DFT results

| compound | symmetry | case | method | remark | result |
|---|---|---|---|---|---|
| Nb-Mo-Co compound Nb6Mo5Co | Immm, no. 71 | - | PBEsol | - | average DOS within approximately ±0.4 eV of the Fermi level 0.680 states/eV per atom; shear modulus (VRH average) 92.19 GPa; Hill-averaged Young's modulus 243.8 GPa; Voigt-Reuss-Hill Poisson ratio ν_VRH 0.322; longitudinal acoustic velocity (polycrystalline average) 6.071 km/s; isotropic aggregate V_S 3.110 km/s |
| cerium nickel arsenide (CeNiAs) | P-6m2, no. 187 | neutral Ce vacancy defect (Vac_Ce), supercell of 24 atoms | HISS | - | average DOS within approximately ±0.4 eV of the Fermi level 0.328 states/eV per atom; spin polarisation of the electronic states near the Fermi level -1.19 %; cell spin magnetic moment 7.406 μ_B; largest on-site spin moment 0.990 μ_B |
| tantalum sulfide (TaS2) | R-3m, no. 166 | - | HSE06 | - | average DOS within approximately ±0.4 eV of the Fermi level 0.363 states/eV per atom |
| titanium indium sulfide (Ti3InS6) | P-3m1, no. 164 | S-site As (As_S) (site 1 of 3), site fraction 1/18 | LDA | - | average DOS within approximately ±0.4 eV of the Fermi level 0.378 states/eV per atom |
| A15 Cr3Ge | - | Ge-site Pd (Pd_Ge), Pd doping level: 12.5% | TASK | - | average DOS within approximately ±0.4 eV of the Fermi level 0.711 states/eV per atom |
| La4SbSe3 | Pmmm, no. 47 | - | OFR2 | - | average DOS within approximately ±0.4 eV of the Fermi level 0.595 states/eV per atom |
| Fe4Se3S3 | R32 | - | PBEsol+SOC | - | average DOS within approximately ±0.4 eV of the Fermi level 0.819 states/eV per atom; largest on-site spin moment 0.643 μ_B; max. abs. orbital moment on a single atom 0.033 μ_B |
| Ta-W-Ir-Co compound TaWIr3Co3 | Amm2, no. 38 | Ir-site Pd (Pd_Ir) (site 1 of 2), site fraction 1/12 | r2SCAN | doubtful: the cells may be in different spin or electronic states, so their differences needn't come from the stated change | average DOS within approximately ±0.4 eV of the Fermi level 0.504 states/eV per atom; cell spin magnetic moment 11.27 μ_B |
| ordered BaMg2In0.5Ga1.5 | P-4m2, no. 115 | Mg-site Cd (Cd_Mg) (site 2 of 3), site fraction 1/16 | MGGAC | - | average DOS within approximately ±0.4 eV of the Fermi level 0.571 states/eV per atom |
| La-Pt-Zn compound La2Pt3Zn2 | P21/m, no. 11 | Zn-site Li (Li_Zn), site fraction 1/8 | HSE06 | - | average DOS within approximately ±0.4 eV of the Fermi level 0.404 states/eV per atom |
| zirconium cobalt selenide (Zr6CoSe2) | P31m, no. 157 | neutral Co antisite on the Zr site (Co_Zr) (14-fold site), supercell of 27 atoms | LDA | - | average DOS within approximately ±0.4 eV of the Fermi level 0.801 states/eV per atom; spin polarisation of the electronic states near the Fermi level -6.97 %; cell spin magnetic moment 1.212 μ_B; largest on-site spin moment 1.252 μ_B |
| In7Sn2 | P-31m | neutral In interstitial, 27-atom cell | r2SCAN | - | average DOS within approximately ±0.4 eV of the Fermi level 0.454 states/eV per atom |
| Ni2AuSn4 | R-3m | Mo substituting for Au, 1 in 4 | HSE03 | - | average DOS within approximately ±0.4 eV of the Fermi level 0.345 states/eV per atom |
| MnB | Cmcm | - | PBEsol | - | average DOS within approximately ±0.4 eV of the Fermi level 0.674 states/eV per atom; spin polarisation of the electronic states near the Fermi level 26.02 %; largest on-site spin moment 1.648 μ_B |
| GeSiCSn | Pm | neutral Ge vacancy (next to 3 Si and 1 Sn), 32-atom cell | r2SCAN | - | average DOS within approximately ±0.4 eV of the Fermi level 0.138 states/eV per atom |
| NbPt5Pd2 | I4/mmm | - | HSE06 | - | average DOS within approximately ±0.4 eV of the Fermi level 0.631 states/eV per atom |
| Sc-Ru-Sn compound ScRu3Sn2 | P-3m1, no. 164 | - | vdW-DF-cx | doubtful | average DOS within approximately ±0.4 eV of the Fermi level 0.550 states/eV per atom |
| palladium platinum silicide (Pd4Pt4Si) | Cm, no. 8 | - | r2SCAN | - | average DOS within approximately ±0.4 eV of the Fermi level 0.916 states/eV per atom |
| strontium iridium germanide (SrIr2Ge2) | I4/mmm, no. 139 | Ir-site Ru (Ru_Ir), site fraction 1/10 | PBEsol | - | average DOS within approximately ±0.4 eV of the Fermi level 0.305 states/eV per atom |
| Ba3AgSb2O9 | P-3m1, no. 164 | neutral Ag antisite on the Sb site (Ag_Sb), supercell of 45 atoms | r2SCAN+D4 | doubtful: a missing or small moment may come from starting with too little spin, or none | average DOS within approximately ±0.4 eV of the Fermi level 0.184 states/eV per atom |
| lanthanum lead antimonide (La5Pb3Sb) | P63/mcm, no. 193 | - | HSE06 | - | average DOS within approximately ±0.4 eV of the Fermi level 0.493 states/eV per atom |
| copper molybdenum oxide (Cu2MoO5) | C2/m, no. 12 | neutral O vacancy defect (Vac_O) (1-fold site), supercell of 32 atoms | PBEsol | doubtful: the moment doesn't fit the electron count, so bands are partly filled on this k-mesh | average DOS within approximately ±0.4 eV of the Fermi level 0.328 states/eV per atom; spin polarisation of the electronic states near the Fermi level -13.83 %; cell spin magnetic moment 5.553 μ_B; largest on-site spin moment 0.507 μ_B |
| Sr-Au-Zn-Ga compound SrAuZn2Ga | I4mm, no. 107 | neutral native Ga interstitial (Ga_i), supercell of 25 atoms | HSE06 | - | average DOS within approximately ±0.4 eV of the Fermi level 0.310 states/eV per atom |
| Zr-Bi compound ZrBi | P213, no. 198 | neutral interstitial C (C_i), supercell of 32 atoms | r2SCAN | - | average DOS within approximately ±0.4 eV of the Fermi level 0.437 states/eV per atom |
| Ba-Fe-Al compound BaFe2Al9 | P6/mmm, no. 191 | neutral Al vacancy defect (Vac_Al) (10-fold site), supercell of 24 atoms | LDA | - | average DOS within approximately ±0.4 eV of the Fermi level 0.550 states/eV per atom |
| Sc-Ir-Pt compound Sc4Ir2Pt | R-3m, no. 166 | neutral Sc vacancy defect (Vac_Sc) (13-fold site), supercell of 28 atoms | HSE06 | - | average DOS within approximately ±0.4 eV of the Fermi level 0.436 states/eV per atom |
| molybdenum nitride (Mo3N2) | R-3m, no. 166 | N-site C (C_N), site fraction 1/14 | LDA | - | average DOS within approximately ±0.4 eV of the Fermi level 0.522 states/eV per atom |
| Ga-Mg-Bi compound GaMgBi2 | P4/mmm, no. 123 | - | LAK | doubtful | average DOS within approximately ±0.4 eV of the Fermi level 0.438 states/eV per atom |
| Ta-Mo compound TaMo15 | Pm-3m, no. 221 | Mo-site W (W_Mo) (site 2 of 4), site fraction 1/30 | r2SCAN+SOC | - | average DOS within approximately ±0.4 eV of the Fermi level 0.541 states/eV per atom |
| Sn3TeSeS2 | P-1 | - | r2SCAN | - | average DOS within approximately ±0.4 eV of the Fermi level 0.337 states/eV per atom |
| Pt5Se8Te2 | P-3m1 | neutral Se-on-Pt antisite (site 2 of 3), 45-atom cell | LDA | - | average DOS within approximately ±0.4 eV of the Fermi level 0.323 states/eV per atom |
| scandium indium sulfide (Sc8InS4) | I4/m, no. 87 | - | MVS | - | average DOS within approximately ±0.4 eV of the Fermi level 0.542 states/eV per atom |